Calculated properties

When the bcc Mo Σ11 (113)[1-10] symmetric tilt grain boundary containing Mn (one segregated atom for every 0.99 nm² of boundary) is calculated with RPBE (remark: only its sign in r2SCAN was checked against measurements), the Rice-Wang change in cleavage work per impurity atom (negative when embrittling), impurity at its minimum-energy site on either cleaved surface is 0.15 eV.